DFT results

With r2SCAN+rVV10, we obtain for the etch step *TiF2 + *O + HF(g) + HF(g) → *TiF2-F + *O-H + HF(g) (HF splitting its H-F bond over TiF2 and O, with a second HF as the proton's relay) on surface-fluorinated rutile TiO₂(110) with F coverages of 5.2 nm⁻² (terminal) and 5.2 nm⁻² (bridging) (initial bonds (Å) of one Ti at the site: O 1.86, O 1.90, O 1.90, O 2.02, F 1.97, F 1.97, cell area (nm²): 1.15) (remark: sensitive to the slab's thickness; the surface is metastable, as it has a lower form) a Ti-F distance at the transition state (a bond that the reaction forms) of 2.01 Å, a F-H distance at the transition state (a bond that the reaction forms) of 1.11 Å, a O-H distance at the transition state (a bond that the reaction forms) of 1.23 Å, a F-H distance at the transition state (a bond that the reaction breaks, shorter of two) of 1.17 Å, a F-H distance at the transition state (a bond that the reaction breaks, longer of two) of 1.19 Å and a lower bound on the transition state's imaginary frequency of 985 cm-1.